Calculated properties

formula & symmetry & case & theory & remark & result \\
\hline
gas-phase electron-impact dissociative ionization e + PtBr3 → PtBr2⁺ + Br + 2e & - & - & PBE0-D3(BJ)//ωB97X-D3(BJ) & not checked against measurements; a ground state's spin is unsure & thermochemical threshold energy at 0 K 11.65 eV \\
c-silicon & - & pair made of N at an interstitial site and O at an interstitial site (N_i–O_i), charge +1, Cs symmetry, local vibrational mode: the 3rd highest of 6 & HSE06 at r²SCAN's lattice & - & harmonic wavenumber (64-site cell, one k-point) 728 cm-1 \\
layer of atomic F on the Al/Sc-terminated Al3Sc(111) surface & - & 10.3 F atoms per nm² & BEEF-vdW on rescaled rev-vdW-DF2 geometries & the same calculation in rev-vdW-DF2 missed its lab check on pure metals; metastable, as a structure with a displaced host atom lies lower & mean adsorption energy per F atom (F taken from gaseous HF minus ½ H2, negative if exothermic) -1.74 eV \\
β-Si3N4(0001) surface bearing 6.0 NH2 and 6.0 NH per nm², with adsorbed TaF5 & - & associative (non-dissociative) adsorption at 0.67 nm⁻² & r²SCAN+rVV10 & - & shortest bond from adsorbate Ta to surface N 2.23 Å; shortest hydrogen bond (N-H···F, from the surface's H to the acceptor) 2.11 Å; largest change in Ta-F bond length on adsorption 0.051 Å \\
Si(001)–SiO2 interface subjected to a biaxial compression of 1.5% & - & O atom (bonded to 2 Si at 1.62 Å with an angle of 158°; 5.6 Å into the amorphous SiO2 from the interface) in a stack & HSE06 ΔSCF & atoms' shifts narrowly missed their lab check; one small model of the interface & core-level O 1s binding-energy shift (relative to the mean line inside the amorphous SiO2) 0.01 eV \\
gas-phase reaction SbCl2(OtBu) → SbCl2 + OtBu & - & - & a collision-limit estimate on r²SCAN-D4//PBE0-D3(BJ) & not checked against measurements & log10 of an upper bound on the high-pressure rate constant in s⁻¹ (200 °C) -12.1; log10 of an upper bound on the high-pressure rate constant in s⁻¹ (300 °C) -6.6; log10 of an upper bound on the high-pressure rate constant in s⁻¹ (400 °C) -2.7 \\
formation of cyclo[CH2CH2CH2CHCHCH]* and H* from cyclo[CH2CH2CH2CH2CHCH]* on the Ru(10-11) facet & - & - & rev-vdW-DF2 & - & C-H distance in the transition state (breaking bond) 1.45 Å; magnitude of the transition state's imaginary frequency (rigid slab) 732 cm-1; net Bader charge on the adsorbate in the transition state -0.24 e; zero-point correction to the forward barrier -0.11 eV \\
free-standing (0001)-cut membrane of corundum-structured Al2O3 (R-3c) comprising 8 cationic layers & - & indexing cell 4.8 Å × 4.8 Å × 13.0 Å, H2O uptake of 2 per 20 Å² per side & r²SCAN+rVV10 & not checked against measurements & energy relative to the bulk α (corundum, R-3c) phase and free H2O at 0 K -35.9 meV per cation \\
orthorhombic zirconium disilicide (ZrSi2) & Cmcm & Zr excess of 0.2 at.% & r²SCAN + transition-state theory with r²SCAN vibrations & this method missed its lab check on diffusion in compounds; a lower path may exist & Arrhenius activation energy at 300 °C of the net-transport (not tracer) diffusivity of Zr (along c) 2.04 eV; log10 of the net-transport (not tracer) diffusivity of Zr in cm²/s at 100 °C (along c) -35.5; log10 of the net-transport (not tracer) diffusivity of Zr in cm²/s at 300 °C (along c) -25.9; log10 of the net-transport (not tracer) diffusivity of Zr in cm²/s at 400 °C (along c) -23.3; prefactor of the net-transport (not tracer) diffusivity of Zr (along c) 9e-09 cm²/s; activation volume of the net-transport (not tracer) diffusivity of Zr (along c) -1.43 atomic volumes \\
calcium-doped tetragonal HfO2 (space group P42/nmc) with Ca on 3.12% of its cation sites and compensating vacancies on 1.56% of its O sites & - & in-plane cell vectors of the polar phase's (111) plane scaled by +3% biaxial strain, own orientation of lowest energy, one special quasi-random Hf31CaO63 cell & DFT (LDA) & not checked against measurements; the tetragonal cell is distorted, and is tetragonal only on average & mean optical permittivity 5.08 \\
cubic titanium nitride (TiN) & Fm-3m & (1 1 3) face, unreconstructed, vicinal to N-terminated (111), second most stable step-edge termination (PBEsol, mid-range chemical potentials), lowest-coordinated atom 3-fold Ti, deficit of 1.3 N atoms per period relative to bulk plus terraces & DFT-PBEsol & not checked against measurements & surface energy (chemical potentials midway between the pure elements' limits) 2.96 J/m2 \\
NMe3 adsorbed on bare Cu2O(111) & - & coverage 0.81 per nm², intact & RPBE-D3//r²SCAN+rVV10 & - & adsorption energy (negative if bound) -1.91 eV \\
interstitial Cl in the subsurface of Si-terminated tetragonal MoSi2(112) & - & most stable subsurface site at depths of 2.15 to 4.3 Å, 1.2 Cl per nm² & rev-vdW-DF2 & metastable, as a structure with a displaced host atom lies over 1 eV lower & vibrational frequency of Cl in the fixed host (lowest of three modes) 275 cm⁻¹; vibrational frequency of Cl in the fixed host (middle of three modes) 351 cm⁻¹; vibrational frequency of Cl in the fixed host (highest of three modes) 460 cm⁻¹ \\
monoclinic zirconia & P2_1/c & Zr self-interstitial (Zr_i), charge +4, atom: O with 4 Zr at 1.98 to 2.28 Å, 2.0 Å from the defect & r²SCAN ΔSCF & such values missed their lab check & core-level O 1s binding-energy shift (relative to the same site in the perfect crystal) 1.64 eV; core-level O 1s binding-energy shift (relative to the mean over O's sites in the perfect crystal) 1.42 eV; initial-state part of the O 1s shift (relative to the same site in the perfect crystal) 1.66 eV; final-state (screening) part of the O 1s shift (relative to the same site in the perfect crystal) -0.02 eV \\
gaseous PO(OH) & - & name: hydroxooxophosphorus & ωB97M-V//ωB97X-D3(BJ) & - & O 2p share of the orbital emptied by vertical ionization 64 %; P 3s share of the orbital emptied by vertical ionization 17 %; P 3p share of the orbital emptied by vertical ionization 12 %; root-mean-square radius of the orbital emptied by vertical ionization 1.5 Å \\
the aqueous equilibrium C6H6O ⇌ C6H5O⁻ + H⁺ & - & ligand, in any protonation state: phenolate & ωB97M-V/SMD//B3LYP-D4 with 12 explicit outer waters plus a DLPNO-CCSD(T) correction found without them & the method's mean absolute error on like measurements is 1.0 log units & pKa at 25 °C 9.2 \\
SiI2CH3 surface species on a Mo3Si(110) slab with silicon termination & - & - & r²SCAN+rVV10//rev-vdW-DF2 & the same calculation in rev-vdW-DF2 missed its lab check & formation energy (against CH4(g), SiH4(g), HI(g) and H2(g)) -3.21 eV \\
SiC (4H polytype, (000-1) surface, each top C singly H-terminated) & - & etch step (*Si)3CH + HF(g) → (*Si)2CH2 + *SiF (HF breaking the C-Si back bond), 0.98 nm² surface cell & HSE06-D3(BJ)//r²SCAN+rVV10 & on the hexagonally stacked one of this polytype's two terraces & calculated gap of the thin slab with its surface states (before the step) 3.52 eV; highest occupied level of the slab (before the step, relative to vacuum) -4.45 eV; lowest unoccupied level of the slab (before the step, relative to vacuum) -0.93 eV \\
zinc-blende cadmium sulfide & F-43m & As substituting for Cd (AsCd) & r²SCAN with HSE06 band edges & a charge may not be stable & zero phonon line (electron capture at charge +2) 1.78 eV; relaxation energy (electron capture at charge +2) 0.46 eV; mean phonon energy (electron capture at charge +2) 32 meV; lower bound on the Huang Rhys factor (electron capture at charge +2) 14.3; classical barrier to nonradiative capture (electron capture at charge +2) 0.96 eV; emission width at 300 K (electron capture at charge +2) 0.38 eV \\
RhAl & Pm-3m & free-standing 1.83 nm diameter [110] nanowire, 84 atoms per repeat, as Al42Rh42, 300 K, current along the wire, by projection on atomic spheres & DFT (r2SCAN) & the k-mesh may miscount a channel & share of the ballistic conductance (on the undercoordinated atoms) 69.0 % \\
gas-phase electron-impact dissociative ionization Ru(CO)2(PF3) + e⁻ → PF3⁺ + Ru(CO)2 + 2e⁻ & - & - & ωB97M-V//ωB97X-D3(BJ) & not checked against measurements & thermochemical threshold energy at 0 K 12.93 eV \\
clean Mo(110) single-crystal surface & - & ordered monolayer of the phosphonic acid C8H19O3P (R-PO(OH)2 → RPO3* + H2, R = octyl), 2-molecule cell, 4.09 molecules/nm² & rev-vdW-DF2 & this kind of calculation missed its lab check; such changes were mostly too negative & change in work function on coating -1.33 eV \\
gaseous TiCl2Br & - & name: bromodichlorotitanium & binary-encounter-Bethe (BEB) theory on Hartree-Fock orbitals with an ωB97M-V threshold & not checked against measurements; its ionization threshold is unsure; Hartree-Fock's electronic state may differ from DFT's & total electron-impact ionization cross section at 10 eV 0.132 Å²; total electron-impact ionization cross section at 12 eV 0.552 Å²; total electron-impact ionization cross section at 15 eV 2.16 Å²; total electron-impact ionization cross section at 20 eV 5.61 Å²; total electron-impact ionization cross section at 30 eV 9.69 Å²; total electron-impact ionization cross section at 50 eV 12.7 Å² \\
hydroxylated α-cristobalite SiO2(101) (single silanols, 4.9 OH/nm²) & - & Cl atom (bonded to Hf; accepting an H bond from O; Cl-Hf 2.37 Å; one of 2 alike) of intact adsorbed HfCl4, surface concentration Γ = 0.61 nm⁻² & r²SCAN on r²SCAN+rVV10 geometries & - & Bader charge of Cl (ground state) -0.63 e; Bader charge of Cl (with the core hole, counting its charge) 0.08 e; adsorbate's gain of Bader electrons with the core hole (which overstates the charge transfer) 0.11 \\
reaction H2* + Cl* → HCl* + H* on Cu(111) & - & - & r²SCAN+rVV10//rev-vdW-DF2 & not checked against measurements & reaction energy (each species adsorbed separately) 0.83 eV \\
hexagonal niobium disilicide (NbSi2) & P6_222 & - & PBEsol on rescaled r²SCAN geometries & not checked against measurements & bulk ballistic conductance per area at 300 K (along [11-20]) 0.360 ×10¹⁵ S/m² \\
a free-standing (001) film of 6 cation layers cut from monoclinic (P21/c) HfO2 & - & with 1 H2O taken up on each face per 26 Å² cell & one-shot HSE06 on r²SCAN+rVV10 orbitals and geometries & this method missed its lab check; sensitive to the arrangement of H; the k-mesh can miss a band edge & ionisation energy (from the bulk band edge, mean of both faces) 7.85 eV \\
gas-phase dissociative ionization e⁻ + Rh(Me-amd)(CO) → Rh(Me-amd)⁺ + CO + 2 e⁻ & - & Me-amd: N,N'-dimethylacetamidinato & r²SCAN-D4//ωB97X-D3(BJ) & not checked against measurements & thermochemical threshold energy at 0 K 8.90 eV \\
clean (110) facet of W & - & reaction [C2H5O]* + Hf(MeCp)2Me(OMe) → Me* + [C2H5O]Hf(MeCp)2(OMe) (Hf(MeCp)2Me(OMe) = methoxo(methyl)bis(methylcyclopentadienyl)hafnium) at a full inhibitor layer of ethanol (bound by EtOH → C2H5O* + ½ H2; 6.7 per nm²), 1.48 nm² supercell & optB88-vdW//r²SCAN+rVV10 & not checked against measurements & reaction energy (from the separated reactants to the adsorbed products) -0.44 eV \\
a shorted capacitor of tetragonal (P4mm) BaTiO3 (001) between VO2-ended SrVO3(001) electrodes & - & 17 cation planes thick, ending in BaO, cubic perovskite SrVO3 strained to fit the film, abrupt single-domain model & HSE06 band edges on the r²SCAN+rVV10 line-up & this method missed its lab check; carriers spilled into the film in r2SCAN+rVV10, so barriers and fields reflect a pinned band edge, not the interface & electron barrier (interface that the polarization points away from) 0.87 eV; electron barrier (interface that the polarization points toward) 0.25 eV; hole barrier (interface that the polarization points away from) 2.45 eV; hole barrier (interface that the polarization points toward) 3.07 eV \\
gaseous InBr3(CO) & - & name: tribromo(carbonyl)indium & ωB97M-V//ωB97X-D3(BJ) & not checked against measurements & vertical ionization energy 10.59 eV; adiabatic ionization energy 9.87 eV; vertical electron affinity 0.76 eV; adiabatic electron affinity (the anion is in loosely held pieces) 2.23 eV; anion vertical detachment energy (the anion is in loosely held pieces) 3.42 eV \\
molybdenum replacing one aluminum atom in the outermost layer of the (110) surface of IrAl terminated by aluminum and iridium & - & - & rev-vdW-DF2 & this method missed its lab check on pure metals & substitution energy (Mo taken from solid Mo, Al returned to solid Al) 2.39 eV; segregation energy (from the like site 4.4 Å deep, negative if this site is favored) -1.01 eV \\